compound, symmetry, case, theory, remark, result, experiment
WSe3, P4/nmm, -, DFT (r2SCAN), -, density 4.992 g/cm3; mean nearest-neighbour distance 2.343 Å; a 6.671 Å; unit-cell edge length c 6.291 Å; min. NN distance for W 2.248 Å, -
cubic Ni₂IrFe, "Fm3̄m, cubic", -, DFT-PBE, "doubtful: a missing or small moment may come from starting with too little spin, or none", density 12.88 g/cm3; mean nearest-neighbour distance 2.483 Å; a 5.734 Å; average of the 8 shortest interatomic distances from the Ir site 2.483 Å, -
InGaAl2Sb4, P1, P1 order with 58% unlike pairs, DFT-PBEsol, -, density 4.961 g/cm3; mean nearest-neighbour distance 2.677 Å; a 7.632 Å; unit-cell edge length b 8.820 Å; unit-cell edge length c 8.824 Å, -
tetragonal Ge₃S₂Te, "I4/mmm, tetragonal", -, DFT (LDA), -, density 5.401 g/cm3; mean nearest-neighbour distance 2.635 Å; a 3.913 Å; unit-cell edge length c 16.45 Å; average of the 6 shortest interatomic distances from the Ge site 2.760 Å, -
trigonal SnCd₂S₂Se, "P3m1, trigonal", -, DFT-PBE, -, density 4.725 g/cm3; mean nearest-neighbour distance 2.656 Å; a 4.582 Å; unit-cell edge length c 9.405 Å; average of the 4 shortest interatomic distances from the Sn site 2.647 Å, -
tetragonal tin(IV) oxide, "I4̄2d, tetragonal", -, DFT (r2SCAN), -, density 3.719 g/cm3; mean nearest-neighbour distance 1.947 Å; a 5.787 Å; unit-cell edge length c 8.036 Å; average of the 2 shortest interatomic distances from the O site 1.947 Å, "SnO2 (tetragonal, P42/mnm): density = 7 g/cm³"
cubic K₂SbNbO₆, "Fm3̄m, cubic", -, DFT-PBEsol, -, density 5.126 g/cm3; mean nearest-neighbour distance 2.150 Å; a 7.958 Å; average of the 6 shortest interatomic distances from the Sb site 1.997 Å, -
orthorhombic GaAlIn₂Sb₃As, "Amm2, orthorhombic", -, DFT (r2SCAN), -, density 5.248 g/cm3; mean nearest-neighbour distance 2.629 Å; a 4.392 Å; unit-cell edge length b 8.832 Å; unit-cell edge length c 12.51 Å; average of the 4 shortest interatomic distances from the Sb site 2.732 Å, -
tetragonal V₂Mn₂GeSi, "P4mm, tetragonal", -, DFT-PBEsol, not the ground state, density 6.830 g/cm3; mean nearest-neighbour distance 2.372 Å; a 3.427 Å; unit-cell edge length c 6.468 Å; average distance from the Mn site to the atoms in its nearest-neighbour shell 2.664 Å, -
hexagonal Pb₂Ca, "P6₃/mmc, hexagonal", -, DFT (r2SCAN), -, density 7.796 g/cm3; mean nearest-neighbour distance 3.316 Å; a 5.474 Å; unit-cell edge length c 7.460 Å; average of the 10 shortest interatomic distances from the Pb site 3.489 Å, -
triclinic Nb₄AsP₃, "P1, triclinic", -, DFT-PBE, -, density 6.817 g/cm3; mean nearest-neighbour distance 2.546 Å; a 6.229 Å; unit-cell edge length b 6.757 Å; unit-cell edge length c 6.760 Å, -
tetragonal titanium(IV) oxybromide, "P4/mmm, tetragonal", -, DFT (LDA), -, density 3.994 g/cm3; mean nearest-neighbour distance 2.174 Å; a 5.051 Å; unit-cell edge length c 3.644 Å; average of the 2 shortest interatomic distances from the Br site 2.526 Å, TiOBr2 (phase not stated): density = 3.42 g/cm³ (293 K)
rhombohedral GaInO₃, "R32, rhombohedral", R3 atomic arrangement with 75% mixed pairs, DFT-PBE, -, density 6.630 g/cm3; mean nearest-neighbour distance 2.057 Å, -
orthorhombic HfGeSi, "F222, orthorhombic", -, DFT-PBEsol, -, density 9.393 g/cm3; mean nearest-neighbour distance 2.661 Å; a 5.086 Å; unit-cell edge length b 8.655 Å; unit-cell edge length c 8.971 Å; average of the 10 shortest interatomic distances from the Hf site 2.825 Å, -
tetragonal TaTi, "P4/mmm, tetragonal", -, DFT-PBE, -, density 10.59 g/cm3; mean nearest-neighbour distance 2.798 Å; a 2.798 Å; unit-cell edge length c 4.586 Å; average of the 12 shortest interatomic distances from the Ti site 2.951 Å, -
cubic WNb, "Pm3̄m, cubic", -, DFT-PBE, -, density 13.56 g/cm3; mean nearest-neighbour distance 2.802 Å; a 3.236 Å; average of the 14 shortest interatomic distances from the W site 2.988 Å, -
tetragonal ZrHfSi₂O₈, "I4̄, tetragonal", -, DFT-PBEsol, -, density 6.481 g/cm3; mean nearest-neighbour distance 1.739 Å; a 4.726 Å; unit-cell edge length c 10.41 Å; average of the 4 shortest interatomic distances from the Si site 1.660 Å, -
cubic indium metal, "Pm3̄m, cubic", -, DFT-PBEsol, doubtful, density 6.987 g/cm3, "In (distorted cubic close-packed, I4/mmm): density = 7.29 g/cm³ (298 K)"
rhombohedral elemental bismuth, -, -, DFT-PBE, -, density 9.436 g/cm3; mean nearest-neighbour distance 3.106 Å; a 4.583 Å; unit-cell edge length c 12.13 Å; average of the 3 shortest interatomic distances from the Bi site 3.106 Å, "density = 9.807 g/cm³ (293 K), a = 4.547, c = 11.861 Å (X-ray diffraction)"
monoclinic Lu₂GeSiO₇, "Pm, monoclinic", -, DFT-PBE, -, density 6.582 g/cm3; mean nearest-neighbour distance 1.773 Å; a 5.154 Å; unit-cell edge length b 7.946 Å; unit-cell edge length c 7.389 Å; angle between the a and c axes of the conventional cell 110.2 deg, -
anatase IrO2, I41/amd, -, DFT (r2SCAN), -, density 10.13 g/cm3; mean nearest-neighbour distance 1.988 Å; a 3.903 Å; unit-cell edge length c 9.655 Å; min. NN distance for Ir 1.988 Å, "IrO2 (tetragonal, P42/mnm): density = 11.66 g/cm³"
cubic Nb₂SrBaO₆, "Fm3̄m, cubic", -, DFT-PBEsol, -, density 6.336 g/cm3; mean nearest-neighbour distance 2.192 Å; a 8.099 Å; average of the 6 shortest interatomic distances from the Nb site 2.025 Å, -
tetragonal VTa₃S₁₀, "P4̄, tetragonal", -, DFT-PBEsol, -, density 4.896 g/cm3; mean nearest-neighbour distance 2.210 Å; a 7.985 Å; unit-cell edge length c 4.864 Å; average distance from the S site to the atoms in its nearest-neighbour shell 2.273 Å, -
orthorhombic AlGa₂NAs₂, "Imm2, orthorhombic", -, DFT-PBE, -, density 4.886 g/cm3; mean nearest-neighbour distance 2.243 Å; a 3.743 Å; unit-cell edge length b 3.833 Å; unit-cell edge length c 15.65 Å; average of the 4 shortest interatomic distances from the N site 2.097 Å, -